Computed values

When HoPtSb (F-43m) is calculated with DFT-r2SCAN, the average longitudinal optical (LO) phonon energy is 17 meV.